According to GGA-PBEsol, Mg-for-Cu substitution at the Al-terminated θ-CuAl2(001)‖TiN(001) coincidence interface (1 solute per 0.72 nm², 1:4 surface unit cell match, twist angle 0°, TiN strain 0.3% and 0.3%) (remark: the same calculation in r2SCAN missed its lab check; an idealized interface, with no sites tried inside the TiN) has a change in Griffith work of interfacial separation per solute atom (Rice-Wang, negative if embrittling), solute on the CuAl2 fracture surface of -0.38 eV.
At the r²SCAN level, Zn at the coincidence interface of Cu(111) with Ti(0001) (one solute atom per 0.66 nm², matched at 4:3 surface cells, rotated by 30°, Ti strained by -0.6% and -0.6%) (remark: this method missed its lab check; an idealized interface, with no sites tried inside the Ti; the conductor would break within itself first) shows a change in ideal work of separation per segregant atom, Rice-Wang thermodynamic model, segregant on the Ti fracture surface (negative if embrittling) of 0.18 eV and a Δ(2γ_int), solute on the Ti fracture surface of 0.04 J/m^2.
At the RPBE level, Si substituting for Al at the coincidence interface of RuAl(110) with O-terminated α-quartz SiO2(0001) (one solute atom per 1.26 nm², matched at 10:6 surface cells, rotated by 0°, SiO2 strained by 1.1% and -1%) (remark: the same calculation in r2SCAN missed its lab check; an idealized interface, with no sites tried inside the SiO2; the partner has distorted; the host has moments that may be an artifact; the interface was relaxed in a higher electronic state; the conductor would break within itself first; the fracture surfaces are metastable; the bare oxygen-rich face may have a lower form) shows a change in Griffith work of interfacial separation per solute atom (Rice-Wang, negative if embrittling), solute on the RuAl fracture surface of 0.07 eV.
According to r²SCAN, Ge segregant at the coincidence interface between Mo(110) and β-Si3N4(0001) (1 solute per 1.05 nm², 15:2 surface unit cell match, twist angle 19.5°, Si3N4 strain 3.6% and 1.5%) (remark: this method missed its lab check; an idealized interface, with no sites tried inside the Si3N4; the fracture surfaces are metastable) has a change in ideal work of separation per segregant atom, Rice-Wang thermodynamic model, segregant on the Mo fracture surface (negative if embrittling) of -0.81 eV and a Δ(2γ_int), solute on the Mo fracture surface of -0.12 J/m^2.
According to GGA-PBEsol, C substituting for Si at the coincidence interface of B20 CoSi(001) with Ta-terminated WC-type TaN(0001) (one solute atom per 1.54 nm², matched at 8:21 surface cells, rotated by 0°, TaN strained by -0.5% and -1.5%) (remark: the same calculation in r2SCAN missed its lab check; an idealized interface, with no sites tried inside the TaN; the interface was relaxed in a higher electronic state; the conductor would break within itself first) has a change in Griffith work of interfacial separation per solute atom (Rice-Wang, negative if embrittling), solute on the CoSi fracture surface of 0.99 eV.
According to RPBE, Ag at the coincidence heterointerface of Rh(111) on Si-terminated 3C-SiC(111) (1 solute per 0.75 nm², 4:3 surface unit cell match, twist angle 30°, SiC strain 0.7% and 0.7%) (remark: the same calculation in r2SCAN missed its lab check; an idealized interface, with no sites tried inside the SiC; the conductor would break within itself first; includes a transfer of charge that parted faces wouldn't have) has a change in Griffith work of interfacial separation per solute atom (Rice-Wang, negative if embrittling), solute on the SiC fracture surface of -1.00 eV.
At the r²SCAN level, Cl replacing Si at the N-terminated TiN(111)/C54 TiSi2(001) coincidence interface (one solute in every 1.38 nm², 7:19 surface cells coincident, 4.2° twist, TiN lattice strained by -3.1% and -3.6%, axes ordered from a (shortest) to c (longest)) (remark: this method missed its lab check; an idealized interface, with no sites tried inside the TiN; may depend strongly on the coverage; the host has moments that may be an artifact; the conductor would break within itself first; the fracture surfaces are metastable) shows a change in Griffith work of interfacial separation per solute atom (Rice-Wang, negative if embrittling), solute on the TiSi2 fracture surface of -2.43 eV and an areal change in work of separation caused by the solute (negative if embrittling), solute on the TiSi2 fracture surface of -0.28 J/m^2.
At the GGA-PBEsol level, Mg at the Σ3 (112)[1-10] symmetric tilt grain boundary in fcc Ir (one solute atom per 0.72 nm²) (remark: only its sign in r2SCAN was checked against measurements) shows a free-surface minus interface segregation energy per solute atom (Rice-Wang, negative = embrittling), with the most stable site on either fracture surface of -1.48 eV.
At the RPBE level, Mn at the coincidence interface of Mo(110) with N-terminated WC-type TaN(0001) (one solute atom per 1.05 nm², matched at 15:14 surface cells, rotated by 0.4°, TaN strained by 1.4% and -0.7%) (remark: the same calculation in r2SCAN missed its lab check; an idealized interface, with no sites tried inside the TaN; the fracture surfaces are metastable) shows a change in Griffith work of interfacial separation per solute atom (Rice-Wang, negative if embrittling), solute on the TaN fracture surface of -1.24 eV.
According to GGA-PBEsol, Co_Mo at the coincidence interface of tetragonal MoSi2(110) with 3C-SiC(111) terminated by Si (1 solute per 0.71 nm², 4:9 surface unit cell match, twist angle 0.1°, SiC strain -2% and -2.3%) (remark: the same calculation in r2SCAN missed its lab check; an idealized interface, with no sites tried inside the SiC; includes a transfer of charge that parted faces wouldn't have) has a change in Griffith work of interfacial separation per solute atom (Rice-Wang, negative if embrittling), solute on the SiC fracture surface of 2.15 eV.
According to GGA-PBEsol, Zr at the coincidence heterointerface of Ir(111) on Si-terminated 3C-SiC(111) (1 solute per 0.77 nm², 4:3 surface unit cell match, twist angle 30°, SiC strain 1.9% and 1.9%) (remark: the same calculation in r2SCAN missed its lab check; an idealized interface, with no sites tried inside the SiC; the conductor would break within itself first) has a change in ideal work of separation per segregant atom, Rice-Wang thermodynamic model, segregant on the Ir fracture surface (negative if embrittling) of 0.29 eV.
According to RPBE, manganese substituting for nickel at the coincidence interface of NiAl(110) with N-terminated wurtzite-type AlN(000-1) (1 solute per 0.93 nm², 8:11 surface unit cell match, twist angle 12.4°, AlN strain 3.7% and -2.7%) (remark: the same calculation in r2SCAN missed its lab check; an idealized interface, with no sites tried inside the AlN; the conductor would break within itself first) has a change in Griffith work of interfacial separation per solute atom (Rice-Wang, negative if embrittling), solute on the NiAl fracture surface of -0.26 eV.
At the GGA-PBEsol level, V in fcc Cu at the Σ = 11 symmetric tilt boundary, GB plane (113), rotation axis [1-10] (solute concentration at the boundary of 1 atom/0.85 nm²) (remark: only its sign in r2SCAN was checked against measurements) shows a Rice-Wang change in work of separation per solute atom, solute left in its as-cleaved position (negative if embrittling) of 0.55 eV.
At the r²SCAN level, N-site O at the (10-12) twin boundary in TaN (WC structure type) (solute concentration at the boundary of 1 atom/0.69 nm²) (remark: not checked against measurements) shows a free-surface minus interface segregation energy per solute atom (Rice-Wang, negative = embrittling), with the most stable site on either fracture surface of -1.36 eV, a W_sep(segregated) − W_sep(clean), solute at the lowest-energy site on either fracture surface of -0.32 J/m^2 and a free-surface segregation energy ΔE_seg^FS in TaN, relative to the solute on a substitutional bulk site, for the most stable site on either fracture surface (negative = segregation favored) of -2.63 eV.
At the GGA-PBEsol level, the bcc Mo Σ19 (116)[1-10] symmetric tilt grain boundary containing V (solute concentration at the boundary of 1 atom/0.61 nm²) (remark: only its sign in r2SCAN was checked against measurements) shows a free-surface minus interface segregation energy per solute atom (Rice-Wang, negative = embrittling), with the most stable site on either fracture surface of 0.51 eV.
According to r²SCAN, Zr-doped Σ3 (112)[1-10] symmetric tilt grain boundary in bcc W (solute concentration at the boundary of 1 atom/0.74 nm²) (remark: only its sign was checked against measurements) has a free-surface minus interface segregation energy per solute atom (Rice-Wang, negative = embrittling), with the most stable site on either fracture surface of -1.47 eV and a W_sep(segregated) − W_sep(clean), solute at the lowest-energy site on either fracture surface of -0.32 J/m^2.